First-principles data

Task: estimate the DFT (PBEsol) result for HfAuAl in F-43m.
Answer: volume 20.1 Å³ per atom

Q: What does r2SCAN+D3(BJ)-ATM give for Ge1 Si2 Ti3 Zn6 in #12?
A: The volume is 14.1 Å³ per atom.

Q: What does HSE06 hybrid DFT give for ordered Ba0.5Sr0.5Mg2As2 in #12 (remark: doubtful: it includes the strain energy of another functional's geometry)?
A: The energy of mixing from BaMg2As2 and SrMg2As2 in the P-3m1 structure is 5.248 meV/atom.

Q: What does DFT (PBEsol) give for Ru4Cu3NiP4 in P-43m?
A: The energy of formation is -0.37 eV per atom.

Q: What does DFT (PBEsol) give for C1 Hf3 Zr1 in #221?
A: The Drude plasma energy (mean over directions) is 4.093 eV, the resistivity times mean free path, ρλ (mean over directions) is 10.10 10⁻¹⁶ Ω m², the Poisson's ratio (Hill average) is 0.308, the longitudinal speed of sound in a polycrystal is 4.484 km/s, the transverse speed of sound in a polycrystal is 2.361 km/s and the elastic Debye temperature is 297.1 K.

Q: What does r2SCAN+D3(BJ)-ATM give for ordered CdS0.2Se0.2Te0.6 in #160?
A: The energy of formation is -0.61 eV per atom.

Q: What does DFT (PBEsol) give for Ag1 Cu1 S4 Ti1 Zn1 in #82?
A: The energy of formation is -0.72 eV per atom.

Q: What does r2SCAN meta-GGA give for P1 Pd1 Ru1 in #129 (on the lattice of CoPdP)?
A: The mean distance to the nearest neighbour is 2.210 Å and the mean distance from the Ru site to its 4 nearest neighbours is 2.259 Å.

Task: estimate the HSE06 hybrid DFT result for Al2 Ir1 in #71.
Answer: density of states within about 0.2 eV of the Fermi level 0.135 states/eV per atom

Task: estimate the DFT (PBEsol) result for ordered InP0.25As0.5Sb0.25 in #82.
Answer: elastic constant C44 33.82 GPa, Poisson's ratio (Hill average) 0.296, Vickers hardness (empirical estimate) 3.870 GPa, longitudinal speed of sound in a polycrystal 4.021 km/s, transverse speed of sound in a polycrystal 2.166 km/s and elastic Debye temperature 234.5 K

Task: estimate the vdW-DF2 result for Se2 Sn1 Zn1 in #186.
Answer: mean electron mass 0.21 electron masses

Task: estimate the r2SCAN meta-GGA result for B1 Ta1 in #63 (+3% shear strain between [100] and [010]).
Answer: mean distance to the nearest neighbour 2.135 Å, shortest distance from B to its first shell of neighbours 1.891 Å and longest distance from B to its first shell of neighbours 1.891 Å